First-principles data

## CsH2AsO4 [P21/m]
GGA-PBE results
minimum first-shell distance around Cs: 3.193 Å
longest Cs bond length in the first coordination shell: 3.761 Å